Calculated properties

Crystal	Symmetry	Case	Theory	Calculated VBM–CBM gap [eV]
orthorhombic In₂ZnSiN₄	#33	-	DFT-r2SCAN	1.4
trigonal TcRe₂O₆	#162	-	DFT-HSE06	0.8
orthorhombic FeYGeSi	#63	-	DFT-r2SCAN	0.0
orthorhombic TiGaBiS₅	#19	-	r²SCAN+rVV10	0.9
rhombohedral ordered Hg₀.₅Cd₀.₅Te	#160	-	DFT-HSE06	0.6
monoclinic WNa₄Se₄S	#14	-	r²SCAN+rVV10	1.1
tetragonal NiW₂Ti	#129	non-spin-polarized	DFT-r2SCAN	0.0
orthorhombic AlOF	#62	-	DFT-HSE06	7.3